Computed values

PBEsol run on NaLiCdSnS3Se (P1, no. 1) finished: shear sound speed (polycrystalline) = 1.703 km/s, Debye temperature ΘD from the average sound velocity = 195.1 K